Relaxed structures from a DFT study of Re on Mg's site in MgZn7Se8 (F-43m)

They can include metastable forms and reference structures, such as a clean host or a free molecule. Learned potentials proposed many of the starting structures, and made any amorphous part.

A periodic cell (Mg3ReSe32Zn28, charge -1, net moment 4 μB), relaxed in DD-RSH-CAM with forces of up to 0.13 eV/Å left:
64
Lattice="0 11.4043 0 -11.4043 0 0 0 0 11.4043" pbc="T T T"
Zn -8.577 2.825 0.007
Mg -5.703 5.697 0.008
Zn -8.547 8.553 -0.001
Zn -2.835 8.566 0.004
Se -9.974 1.429 1.41
Se -4.272 1.429 1.428
Se -7.155 4.246 1.445
Se -1.42 4.28 1.426
Se -9.973 7.128 1.429
Se -4.254 7.148 1.449
Se -7.123 9.982 1.426
Se -1.466 9.934 1.466
Zn -8.582 0.028 2.81
Zn -11.376 2.821 2.81
Zn -5.71 2.841 2.85
Zn -0.012 8.564 2.841
Zn -2.836 11.389 2.84
Zn -8.56 5.69 2.85
Zn -2.843 5.706 2.852
Zn -5.697 8.56 2.852
Se -7.157 1.445 4.252
Se -1.417 1.429 4.266
Se -9.956 4.243 4.252
Se -4.276 4.276 4.269
Se -7.125 7.126 4.268
Se -1.449 7.149 4.264
Se -9.972 9.984 4.266
Se -4.252 9.953 4.263
Zn -11.402 0 5.701
Mg -5.703 0.005 5.694
Zn -8.562 2.839 5.707
Zn -2.844 2.847 5.693
Mg -11.398 5.697 5.694
Zn -5.699 5.702 5.701
Zn -8.554 8.558 5.693
Zn -2.837 8.565 5.716
Se -9.977 1.423 7.139
Se -4.257 1.452 7.137
Se -7.126 4.275 7.124
Se -1.45 4.26 7.138
Se -9.949 7.143 7.135
Se -4.27 7.131 7.128
Se -7.139 9.951 7.137
Se -1.417 9.985 7.139
Zn -2.826 0.033 8.576
Zn -5.699 2.847 8.552
Zn -0.017 2.846 8.569
Zn -8.553 5.704 8.552
Zn -2.839 5.706 8.555
Zn -11.37 8.572 8.573
Zn -5.694 8.563 8.556
Zn -8.554 11.383 8.568
Se -9.915 9.934 9.95
Se -7.123 1.427 9.976
Se -1.461 1.484 9.954
Se -9.974 4.279 9.976
Se -4.256 4.262 9.95
Se -7.137 7.144 9.951
Se -1.418 7.136 9.972
Se -4.265 9.985 9.972
Re -0.047 11.346 11.346
Zn -5.696 -0.001 11.402
Zn -2.846 2.853 11.402
Zn -11.402 5.705 11.402

A periodic cell (Mg3ReSe32Zn28, net moment 1 μB), relaxed in DD-RSH-CAM with forces of up to 0.12 eV/Å left:
64
Lattice="0 11.4043 0 -11.4043 0 0 0 0 11.4043" pbc="T T T"
Zn -5.694 0.006 0.007
Zn -11.392 5.707 0.006
Re -0.082 11.32 0.086
Se -10 1.401 1.334
Se -4.26 1.436 1.423
Se -7.153 4.248 1.445
Se -1.415 4.285 1.426
Se -9.964 7.142 1.423
Se -7.116 9.985 1.427
Se -4.262 7.139 1.458
Se -1.501 9.901 1.516
Zn -8.572 0.015 2.813
Zn -11.386 2.829 2.813
Zn -5.693 2.859 2.848
Zn -8.542 5.708 2.847
Zn -2.874 0.022 2.891
Zn -2.844 5.699 2.855
Zn -11.379 8.527 2.89
Zn -5.702 8.556 2.856
Se -7.156 1.449 4.23
Se -9.952 4.246 4.23
Se -1.407 1.438 4.273
Se -4.267 4.276 4.28
Se -7.124 7.132 4.28
Se -1.447 7.139 4.272
Se -9.963 9.993 4.272
Se -4.262 9.954 4.272
Zn -11.392 0.007 5.705
Mg -5.704 0.019 5.71
Zn -8.536 2.865 5.685
Zn -2.833 2.857 5.706
Mg -11.381 5.698 5.71
Zn -5.689 5.711 5.706
Zn -8.542 8.566 5.705
Zn -2.844 8.557 5.714
Se -9.957 1.443 7.108
Se -7.115 4.287 7.125
Se -4.266 7.135 7.14
Se -1.414 9.987 7.127
Se -4.223 1.45 7.163
Se -1.431 4.25 7.162
Se -9.951 7.179 7.163
Se -7.151 9.969 7.162
Zn -5.678 2.865 8.547
Zn -8.537 5.724 8.547
Zn -8.543 0.036 8.556
Zn -2.807 0.016 8.579
Zn -11.365 2.858 8.556
Zn -2.832 5.708 8.559
Zn -11.385 8.595 8.58
Zn -5.694 8.568 8.558
Se -7.096 1.443 9.972
Se -1.326 1.407 10.004
Se -4.224 4.248 9.963
Se -9.957 4.304 9.972
Se -1.407 7.14 9.978
Se -7.155 7.178 9.963
Se -4.26 9.992 9.979
Se -9.994 10.076 10.004
Zn -2.807 2.831 11.396
Zn -8.547 2.853 11.379
Mg -5.704 5.699 11.398
Zn -2.875 8.525 11.394
Zn -8.571 8.596 11.397

A periodic cell (Mg3ReSe32Zn28, net moment 5 μB), relaxed in DD-RSH-CAM:
64
Lattice="0 11.4043 0 -11.4043 0 0 0 0 11.4043" pbc="T T T"
Zn -5.692 0.007 0.002
Zn -2.842 2.86 0.009
Zn -11.394 5.709 0.002
Zn -8.541 8.56 0.009
Re -0.032 11.37 0.038
Se -4.266 1.432 1.427
Se -1.415 4.289 1.426
Se -9.969 7.135 1.427
Se -7.112 9.986 1.427
Se -9.929 1.472 1.456
Se -7.143 4.258 1.452
Se -4.256 7.145 1.459
Se -1.493 9.907 1.506
Zn -8.543 0 2.852
Zn -2.866 0.015 2.879
Zn -11.401 2.858 2.852
Zn -5.692 2.86 2.852
Zn -8.541 5.709 2.852
Zn -2.846 5.702 2.858
Zn -11.386 8.535 2.879
Zn -5.699 8.555 2.858
Se -7.142 1.459 4.249
Se -9.942 4.259 4.249
Se -1.415 1.432 4.279
Se -4.269 4.282 4.281
Se -7.119 7.132 4.281
Se -1.448 7.145 4.267
Se -9.969 9.986 4.279
Se -4.255 9.953 4.267
Zn -11.394 0.007 5.704
Mg -5.697 0.011 5.708
Zn -8.539 2.862 5.699
Zn -2.84 2.86 5.704
Mg -11.39 5.704 5.708
Zn -5.692 5.708 5.705
Zn -8.541 8.561 5.704
Zn -2.846 8.555 5.711
Se -9.963 1.438 7.121
Se -7.116 4.285 7.127
Se -4.269 7.132 7.131
Se -1.415 9.986 7.124
Se -4.239 1.46 7.153
Se -1.441 4.259 7.155
Se -9.941 7.162 7.153
Se -7.142 9.96 7.155
Zn -8.536 0.022 8.549
Zn -11.379 2.865 8.549
Zn -2.842 0 8.553
Zn -5.688 2.862 8.55
Zn -8.539 5.713 8.55
Zn -2.84 5.709 8.554
Zn -11.401 8.56 8.553
Zn -5.692 8.561 8.554
Se -1.446 1.475 9.938
Se -9.926 9.955 9.938
Se -7.109 1.437 9.976
Se -9.964 4.292 9.976
Se -4.239 4.26 9.953
Se -1.415 7.135 9.981
Se -7.141 7.163 9.953
Se -4.266 9.986 9.981
Zn -8.538 2.863 11.391
Mg -5.697 5.704 11.401
Zn -2.866 8.535 11.399

A periodic cell (Mg3ReSe32Zn28, net moment 3 μB), relaxed in DD-RSH-CAM:
64
Lattice="0 11.4043 0 -11.4043 0 0 0 0 11.4043" pbc="T T T"
Zn -5.693 0.004 0.006
Re -0.013 0.017 0.021
Zn -8.549 2.81 0.016
Zn -11.395 5.707 0.004
Zn -2.838 8.592 0.021
Se -4.276 1.441 1.427
Se -1.396 4.237 1.407
Se -7.16 4.264 1.441
Se -4.225 7.143 1.447
Se -9.984 7.173 1.412
Se -7.097 9.973 1.435
Se -9.896 1.345 1.474
Se -1.483 10.033 1.496
Zn -11.367 2.803 2.833
Zn -5.698 2.877 2.843
Zn -8.558 5.73 2.832
Zn -2.822 5.674 2.833
Zn -2.899 0.044 2.912
Zn -5.684 8.53 2.85
Zn -0.009 8.593 2.853
Zn -8.487 11.356 2.918
Se -9.952 4.264 4.227
Se -1.436 7.144 4.236
Se -1.413 1.44 4.289
Se -7.126 1.473 4.265
Se -4.262 4.286 4.275
Se -7.125 7.127 4.278
Se -4.26 9.939 4.271
Se -9.967 9.969 4.301
Zn -11.395 0.005 5.707
Mg -5.698 0.002 5.706
Zn -8.544 2.883 5.689
Zn -2.83 2.875 5.711
Mg -11.389 5.71 5.708
Zn -5.692 5.707 5.706
Zn -8.552 8.533 5.724
Zn -2.839 8.531 5.696
Se -9.961 1.449 7.104
Se -4.255 1.472 7.136
Se -7.124 4.294 7.136
Se -4.266 7.128 7.138
Se -7.137 9.947 7.149
Se -1.423 9.974 7.109
Se -1.43 4.263 7.173
Se -9.961 7.163 7.191
Zn -8.492 0.064 8.505
Zn -2.909 11.355 8.497
Zn -0.004 2.812 8.563
Zn -5.679 2.881 8.556
Zn -8.569 5.684 8.579
Zn -2.82 5.73 8.572
Zn -5.713 8.535 8.566
Zn -11.383 8.624 8.585
Se -1.466 1.347 9.905
Se -9.934 10.108 9.945
Se -7.09 1.447 9.975
Se -9.985 4.241 9.998
Se -4.218 4.264 9.963
Se -7.182 7.164 9.971
Se -1.399 7.172 9.997
Se -4.288 9.968 9.98
Zn -2.823 2.805 11.378
Mg -5.698 5.712 11.399
Zn -8.574 8.626 11.394

A periodic cell (Mg3ReSe32Zn28, net moment 5 μB), relaxed in DD-RSH-CAM with forces of up to 0.15 eV/Å left:
64
Lattice="0 11.4043 0 -11.4043 0 0 0 0 11.4043" pbc="T T T"
Zn -5.694 0.004 0.004
Re -0.013 0.014 0.022
Zn -8.535 2.855 0.003
Zn -2.847 2.852 0
Zn -11.396 5.707 0.004
Zn -8.547 8.568 0.003
Zn -2.851 8.554 0.004
Se -4.27 1.436 1.427
Se -7.142 4.271 1.449
Se -1.408 4.266 1.42
Se -9.974 7.148 1.421
Se -7.113 9.979 1.428
Se -9.9 1.472 1.491
Se -4.24 7.144 1.454
Se -1.483 9.937 1.495
Zn -5.698 2.866 2.848
Zn -8.552 5.721 2.843
Zn -2.833 5.687 2.844
Zn -2.867 0.021 2.88
Zn -11.393 2.852 2.858
Zn -5.69 8.543 2.852
Zn -11.396 8.555 2.864
Zn -8.521 11.386 2.881
Se -1.414 1.436 4.282
Se -7.134 1.463 4.262
Se -9.945 4.27 4.25
Se -4.265 4.28 4.277
Se -7.122 7.133 4.28
Se -1.443 7.144 4.252
Se -4.251 9.949 4.263
Se -9.969 9.977 4.285
Zn -11.395 0.004 5.706
Mg -5.692 0.005 5.703
Zn -8.547 2.869 5.698
Zn -2.836 2.865 5.71
Mg -11.391 5.711 5.704
Zn -5.693 5.706 5.706
Zn -8.549 8.546 5.717
Zn -2.841 8.544 5.702
Se -9.968 1.438 7.123
Se -4.251 1.463 7.145
Se -7.121 4.284 7.133
Se -4.267 7.134 7.134
Se -7.135 9.956 7.146
Se -1.416 9.979 7.125
Se -1.437 4.271 7.154
Se -9.949 7.149 7.163
Zn -8.521 0.028 8.533
Zn -11.395 2.855 8.548
Zn -2.871 11.386 8.532
Zn -5.686 2.869 8.558
Zn -8.558 5.693 8.569
Zn -2.831 5.721 8.564
Zn -5.705 8.546 8.562
Zn -11.396 8.567 8.558
Se -1.48 1.473 9.911
Se -9.91 9.957 9.921
Se -7.11 1.438 9.98
Se -9.976 4.266 9.989
Se -4.239 4.27 9.956
Se -7.152 7.149 9.961
Se -1.408 7.147 9.986
Se -4.273 9.977 9.982
Mg -5.693 5.711 11.402

A periodic cell (Mg3ReSe32Zn28, charge +2, net moment 3 μB), relaxed in DD-RSH-CAM:
64
Lattice="0 11.4043 0 -11.4043 0 0 0 0 11.4043" pbc="T T T"
Zn -2.868 2.859 0.062
Zn -8.539 8.531 0.061
Re -0.064 11.336 0.055
Se -10.013 1.385 1.305
Se -4.278 1.41 1.417
Se -7.159 4.239 1.435
Se -1.418 4.278 1.416
Se -9.987 7.121 1.418
Se -7.119 9.978 1.416
Se -4.256 7.142 1.456
Se -1.464 9.938 1.477
Zn -5.704 2.85 2.841
Zn -8.546 5.694 2.842
Zn -2.923 0.051 2.923
Zn -0.068 2.862 2.871
Zn -2.861 5.689 2.858
Zn -11.348 8.478 2.919
Zn -5.708 8.536 2.86
Zn -8.534 11.33 2.871
Se -7.174 1.441 4.215
Se -9.958 4.226 4.215
Se -1.421 1.411 4.279
Se -4.274 4.259 4.272
Se -7.136 7.121 4.272
Se -1.459 7.138 4.258
Se -4.263 9.94 4.261
Se -9.984 9.975 4.279
Mg -5.704 0.012 5.702
Zn -8.539 2.86 5.681
Zn -2.845 2.852 5.703
Mg -11.387 5.698 5.701
Zn -5.697 5.697 5.694
Zn -8.542 8.55 5.703
Zn -2.863 8.535 5.706
Zn -11.401 11.397 5.699
Se -9.97 1.426 7.091
Se -7.123 4.275 7.121
Se -4.276 7.121 7.134
Se -1.419 9.977 7.115
Se -4.218 1.443 7.173
Se -1.439 4.243 7.155
Se -9.956 7.181 7.172
Se -7.156 9.958 7.155
Zn -8.497 0.083 8.493
Zn -11.315 2.898 8.493
Zn -5.685 2.86 8.539
Zn -8.537 5.714 8.538
Zn -2.846 5.695 8.544
Zn -0.065 8.529 8.532
Zn -5.703 8.55 8.542
Zn -2.87 11.333 8.53
Se -7.096 1.425 9.969
Se -1.298 1.392 9.999
Se -4.216 4.226 9.957
Se -9.971 4.299 9.969
Se -1.42 7.123 9.985
Se -7.173 7.183 9.956
Se -4.276 9.977 9.983
Se -10.005 10.103 9.999
Zn -8.503 2.892 11.316
Zn -11.402 5.697 11.399
Mg -5.701 5.699 11.386
Zn -2.912 8.486 11.35
Zn -5.7 11.397 11.399
